{"formula": "BiFS", "sg": "No. 194", "xc": "r2SCAN + spin-orbit coupling", "valence spin splitting [meV]": 0.00, "valence spin splitting coefficient α [eV Å]": 0.00, "conduction spin splitting [meV]": 0.00, "conduction spin splitting coefficient α [eV Å]": 0.00}
{"formula": "rubidium sodium yttrium bromide Rb2NaYBr6", "sg": "No. 14", "xc": "r2SCAN + spin-orbit coupling", "valence spin splitting [meV]": 0.00, "valence spin splitting coefficient α [eV Å]": 0.00, "conduction spin splitting [meV]": 0.00, "conduction spin splitting coefficient α [eV Å]": 0.00}
{"formula": "CFK3O3", "sg": "No. 167", "xc": "r2SCAN + spin-orbit coupling", "valence spin splitting [meV]": 0.00, "valence spin splitting coefficient α [eV Å]": 0.00, "conduction spin splitting [meV]": 0.00, "conduction spin splitting coefficient α [eV Å]": 0.00}
{"formula": "C18H22N8O2S2", "sg": "No. 2", "xc": "r2SCAN + spin-orbit coupling", "valence spin splitting [meV]": 0.00, "valence spin splitting coefficient α [eV Å]": 0.00, "conduction spin splitting [meV]": 0.00, "conduction spin splitting coefficient α [eV Å]": 0.00}
{"formula": "BCaHO3", "sg": "No. 4", "xc": "r2SCAN + spin-orbit coupling", "valence spin splitting [meV]": 0.00, "conduction spin splitting [meV]": 0.00}
{"formula": "rubidium lithium bismuth iodide RbLi2BiI6", "sg": "No. 148", "xc": "r2SCAN + spin-orbit coupling", "valence spin splitting [meV]": 0.00, "valence spin splitting coefficient α [eV Å]": 0.00, "conduction split off energy [eV]": 1.47, "conduction spin splitting [meV]": 0.00, "conduction spin splitting coefficient α [eV Å]": 0.00}
{"formula": "IO4Sc3", "sg": "No. 63", "xc": "r2SCAN + spin-orbit coupling", "valence spin splitting [meV]": 0.00, "valence spin splitting coefficient α [eV Å]": 0.00, "conduction spin splitting [meV]": 0.00, "conduction spin splitting coefficient α [eV Å]": 0.00}
{"formula": "SrBr2·6H2O", "sg": "P321", "xc": "r2SCAN + spin-orbit coupling", "valence spin splitting [meV]": 2, "conduction spin splitting [meV]": 0.00}